We ran PBEsol on Pt grown pseudomorphically on V(100) (remark: the same calculation in r2SCAN+rVV10 missed its lab check on wetting; the program warned about an electronic state) and found that its binding energy per atom of the first monolayer against free atoms (positive if bound) is 7.84 eV.